r2SCAN on r2SCAN+rVV10 geometries gives a Xe atom (no bond to the surface) of reacted XeF2 (split into Xe (with no bond to the surface) and 2 × F (on Al)) on adsorbate-free Al(111) (areal coverage of 0.91 per square nanometer) (remark: other products may be lower) a Bader atomic charge q(Xe) in the electronic ground state of 0.01 e, a final-state Bader charge of Xe, including the core-hole charge of 0.88 e and a Bader electron gain ΔN of the adsorbate in response to core ionization (overestimates the transferred charge) of 0.19.
r2SCAN molecular dynamics predicts that the recoil ejection of WCl from the surface of initially bare W(110), then modified (added Cl: 1.2 per nm²) (kick along the outward normal to the group WCl as a whole with ligands that it shared with its neighbours, which has 10 W-W and 2 Cl-W bonds to the surface and whose W lies 1.91 Å below the highest atom, 0.85 nm² cell at 0 K, one trajectory after a recoil of 11.95 eV) has a force on WCl at 175.95 fs (positive back toward the surface) of 1.70 eV/Å, a force on WCl at 242.75 fs (positive back toward the surface) of 0.75 eV/Å and a force on WCl at 349.92 fs (positive back toward the surface) of 0.24 eV/Å.
ωB97M-V/C-PCM//B3LYP-D4 predicts that the cleavage by aqueous H₃PO₄ of the Si-O bond of the SiF₂-O unit in cyclic SiF₂O(SiH₂O) (a model cluster for strained SiO₂) (3 additional explicit H₂O, etchant at 1 mol L⁻¹, associative reaction path) (remark: this method missed its lab check) has a Gibbs free energy of the reactant complex relative to the separated reactants at 25 °C of 20.2 kJ mol⁻¹, a relative free energy ΔG of the adduct IM1 at 25 °C (separated reactants taken as zero) of -8.1 kJ mol⁻¹, a free energy of the second transition state (2 hydrogen transfers) with respect to the isolated reactants at 25 °C of 1.3 kJ mol⁻¹, a second-intermediate free energy referenced to the free reactants (adduct, 25 °C) of -24.0 kJ mol⁻¹, a ΔG(25 °C) for separated reactants → TS3 (H transfer accompanying Si–O formation) of 21.8 kJ mol⁻¹ and a G(INT3, adduct) − G(separated reactants) at 25 °C of -12.5 kJ mol⁻¹.
r2SCAN+rVV10 on rescaled rev-vdW-DF2 geometries predicts that a single Zn-for-Ti substitution 0.6 Å deep in the Si/Ti-terminated C54-TiSi₂(131) slab (lattice constants ordered a < b < c) (remark: the same calculation in rev-vdW-DF2 missed its lab check on pure metals) has a formation energy of substitutional Zn on the Ti site (referenced to the elemental solids) of 2.50 eV and a ΔE_seg (this site minus the equivalent site at 4.6 Å depth) of -0.81 eV.
optB88-vdW//rev-vdW-DF2 gives the reaction AlH3(N(CH3)3)* → AlH3* + N(CH3)3* on Al/Sc-terminated Al3Sc(111) precovered with 3.4 N(CH3)2 per nm² (1.16 nm² cell) (remark: the same calculation in rev-vdW-DF2 missed its lab check on clean surfaces' barriers; the layer rearranges into a higher form than its reference, and a lower one may exist; an adsorbed state may be short-lived; only an estimate, as no saddle converged) an activation energy (E_a) relative to the adsorbed reactant state of 0.44 eV.
r2SCAN ΔSCF on r2SCAN+rVV10 geometries gives a C atom (in a molecule with no bond to the surface; bonded to 3 H and N; one of 6 alike) of intact adsorbed HfCp(NMe2)3 on Si(100)-(2×1), with one OH and one H on each dimer, and every OH on the same side of the row (coverage 0.85 per nm²) (remark: not checked against measurements; the surface is metastable, as it has a lower form) a shift in C 1s core-electron binding energy (CEBE) from C coordinated to 3 H and one N in an isolated HfCp(NMe2)3 molecule of -0.35 eV, an initial-state C 1s CLS (ref.: C bonded to 3 H and N in gas-phase HfCp(NMe2)3) of 0.70 eV and a ΔBE_final(C 1s) (screening term, vs C bonded to 3 H and N in gas-phase HfCp(NMe2)3) of -1.05 eV.
r2SCAN+rVV10 gives a surface Ir atom (bonded to H and 9 Ir; level with the adsorbate-free surface's top heavy atom) beside intact adsorbed SiH2(NEt2)2 on bare Ir(111) (coverage 0.63 per nm²) (remark: at best metastable, as a reacted form is lower) a bond distance R(Ir–H) of 1.89 Å, a shortest Ir-Ir bond distance of 2.69 Å and an upper end of the Ir–Ir bond-length range of 2.73 Å.
rev-vdW-DF2 predicts that a 2-atom Zn cluster on the bare MgO(100) surface (most favorable adsorption geometry found, cluster unreacted with the surface) (remark: the same calculation in r2SCAN+rVV10 missed its lab check) has an island binding energy per atom with respect to well-separated adatoms (> 0 if bound) of 0.02 eV, an energy required to detach a single atom from the cluster onto the bare surface as an isolated adatom of 0.03 eV, an E_f/atom, referenced to the bulk metal of 0.92 eV and a per-atom atomization energy of the supported cluster, to free atoms and the bare surface of 0.18 eV.